Calculated properties

According to SOGGA, a neutral C interstitial in CaCu7O12 (space group Im-3) (40-atom cell) has a DOS within ~0.4 eV of EF of 0.440 states/eV per atom. At the DFT-r2SCAN level, Co incorporated on the Pd sublattice (CoPd) in tetragonal PdRh6Ir (space group P4/mmm) (on 1 of 4 sublattice sites) shows a DOS within ~0.4 eV of EF of 1.239 states/eV per atom, a spin polarization P close to the Fermi level of 0.39 %, a M_tot per cell of 3.13 Bohr magnetons and a largest single-site spin moment (m_max) of 2.191 Bohr magnetons. At the HSE12 level, Cr incorporated on the Fe sublattice (CrFe) in tetragonal FeScGe (space group P4/nmm) (on 1 of 8 sublattice sites) shows a DOS within ~0.4 eV of EF of 0.272 states/eV per atom, a spin polarization P close to the Fermi level of -18.30 %, a M_tot per cell of 24.03 Bohr magnetons and a largest single-site spin moment (m_max) of 3.258 Bohr magnetons. At the r²SCAN+rVV10 level, Sc9Ni3PtAu5 (space group Cm) (far pair) shows a DOS within ~0.4 eV of EF of 0.647 states/eV per atom and a pair interaction energy E_int (negative values indicate attraction) of -0.133 eV. According to HSEsol, Ba2Ta15O32 (space group R-3) has a DOS within ~0.4 eV of EF of 0.123 states/eV per atom. According to HSE12s, Fe incorporated on the Co sublattice (FeCo) in hexagonal Pt3Co (space group P-6m2) (on 1 of 9 sublattice sites) has a DOS within ~0.4 eV of EF of 0.538 states/eV per atom, a spin polarization P close to the Fermi level of -17.64 %, a M_tot per cell of 29.02 Bohr magnetons and a largest single-site spin moment (m_max) of 3.866 Bohr magnetons. At the r²SCAN+SOC level, the neutral H interstitial (H_i) in rhombohedral Sn2Ru3S2 (space group R-3m) (28-atom host supercell) shows a DOS within ~0.4 eV of EF of 0.737 states/eV per atom. At the DFT-HSE06 level, cubic Ga4Ru4Ca3 (space group I-43m) shows a DOS within ~0.4 eV of EF of 0.414 states/eV per atom. According to DFT-HSE06, Cu substituting for Co (next to 6 Co, 3 Rh and 3 Ru) in Ru5Rh3Co4 (space group P3m1) (25% Cu) has a DOS within ~0.4 eV of EF of 0.602 states/eV per atom, a spin polarization P close to the Fermi level of -0.95 %, a M_tot per cell of 7.875 Bohr magnetons and a largest single-site spin moment (m_max) of 2.312 Bohr magnetons. At the DFT-r2SCAN level, a neutral Cu vacancy in CoCuAl (space group P3m1) (27-atom cell) shows a DOS within ~0.4 eV of EF of 0.518 states/eV per atom, a spin polarization P close to the Fermi level of -32.32 %, a M_tot per cell of 13.04 Bohr magnetons and a largest single-site spin moment (m_max) of 1.559 Bohr magnetons. At the optB88-vdW level, Ni substituting for Ir (4-fold site) in BaIr2Sn2 (space group Cmme) (1 in 12) shows a DOS within ~0.4 eV of EF of 0.648 states/eV per atom. According to HISS, Bi incorporated on the Si sublattice (BiSi) (4-fold site) in tetragonal ZnPd4Sr2Si3 (space group P-4m2) (on 1 of 12 sublattice sites) has a DOS within ~0.4 eV of EF of 0.351 states/eV per atom. At the MS1 level, a neutral Sb-on-Ca antisite (SbCa) in rhombohedral Pt3Ca2Sb (space group R-3m) (24-atom host supercell) shows a DOS within ~0.4 eV of EF of 0.384 states/eV per atom. According to GAM, a neutral missing Pu atom (VPu) in orthorhombic PtPu (space group Cmcm) (24-atom host supercell) has a DOS within ~0.4 eV of EF of 2.961 states/eV per atom, a spin polarization P close to the Fermi level of 93.83 %, a M_tot per cell of 62.95 Bohr magnetons and a largest single-site spin moment (m_max) of 5.505 Bohr magnetons. At the optB88-vdW level, Sn6AsTe3S2 (space group C2/m) shows a DOS within ~0.4 eV of EF of 0.329 states/eV per atom. According to OFR2, a neutral Cu-on-Al antisite (CuAl) (site 5 of 5) in trigonal Al5Cu5Ag2 (space group P3m1) (48-atom host supercell) has a DOS within ~0.4 eV of EF of 0.318 states/eV per atom. According to rSCAN, a neutral Mg-on-Au antisite (MgAu) (3-fold site) in trigonal AuMgP (space group P3m1) (24-atom host supercell) has a DOS within ~0.4 eV of EF of 0.176 states/eV per atom. According to DFT-PBEsol, monoclinic Al3ZnSr2 (space group Cm) has a DOS within ~0.4 eV of EF of 0.455 states/eV per atom. According to DFT-PBEsol, γ-brass Al4Cu9 has a DOS within ~0.4 eV of EF of 0.185 states/eV per atom. At the DFT-PBEsol level, Au incorporated on the Pt sublattice (AuPt) in tetragonal SnCuPdPt (space group I-4m2) (on 1 of 8 sublattice sites) shows a DOS within ~0.4 eV of EF of 0.371 states/eV per atom. According to DFT-PBEsol, a neutral In-on-Si antisite (site 2 of 3) in La2Pd3InSi4 (space group P-4m2) (30-atom cell) has a DOS within ~0.4 eV of EF of 0.351 states/eV per atom. According to DFT-HSE06, Al substituting for Sn in AuSnBi (space group P3m1) (1 in 9) has a DOS within ~0.4 eV of EF of 0.414 states/eV per atom. According to DFT-PBEsol, Ta2MoWIr6Co6 (space group Imm2) has a DOS within ~0.4 eV of EF of 0.736 states/eV per atom, a Voigt–Reuss–Hill shear modulus of 165.8 GPa, an isotropic Young's modulus in the Voigt–Reuss–Hill (VRH) scheme of 425.1 GPa, a Γ-point frequency of the computational cell's topmost phonon branch of 262.5 1/cm, a TaWIr3Co3–TaMoIr3Co3 mixing energy (Amm2 endmembers as reference) of 0.119 meV/atom and a Poisson's ratio (Hill) of 0.281. At the DFT-r2SCAN level, rhombohedral Ag3Sc2Mg2 (space group R-3m) shows a DOS within ~0.4 eV of EF of 0.554 states/eV per atom. At the BEEF-vdW level, a neutral missing Te atom (VTe) (site 2 of 2) in orthorhombic Co2Te2ClBr (space group Pmm2) (24-atom host supercell) (remark: doubtful) shows a DOS within ~0.4 eV of EF of 0.649 states/eV per atom. At the DFT-r2SCAN level, Sb substituting for Co (12-fold site) in Co4N (space group Pm-3m) (1 in 28) shows a DOS within ~0.4 eV of EF of 0.775 states/eV per atom, a spin polarization P close to the Fermi level of -74.17 %, a M_tot per cell of 43.93 Bohr magnetons and a largest single-site spin moment (m_max) of 2.117 Bohr magnetons. According to DFT-HSE06, tetragonal Ga3ZnIr4Ca2 (space group P-4m2) has a DOS within ~0.4 eV of EF of 0.276 states/eV per atom, a Voigt–Reuss–Hill shear modulus of 28.81 GPa, an isotropic Young's modulus in the Voigt–Reuss–Hill (VRH) scheme of 80.28 GPa, a C11 of 158.3 GPa, a C12 of 85.27 GPa and a C13 of 128.6 GPa. According to DFT-r2SCAN, tetragonal MoTi4HfSi4 (space group P4/m) has a DOS within ~0.4 eV of EF of 0.478 states/eV per atom and a Hf5MoSi4–Ti5MoSi4 mixing energy (P4/m endmembers as reference) of 29.24 meV/atom. According to DFT-HSE06, Au substituting for Co in TiVMoCo (space group P4mm) (1 in 8) has a DOS within ~0.4 eV of EF of 0.509 states/eV per atom. According to DFT-r2SCAN, a neutral missing C atom (VC) in orthorhombic Zr4CO (space group Pnc2) (24-atom host supercell) has a DOS within ~0.4 eV of EF of 0.663 states/eV per atom. At the DFT-HSE06 level, tetragonal Cu4Rh2La (space group I4/mmm) shows a DOS within ~0.4 eV of EF of 0.588 states/eV per atom. According to DFT-PBEsol, tetragonal In3Hf2Mg (space group P4/mmm) has a DOS within ~0.4 eV of EF of 0.533 states/eV per atom.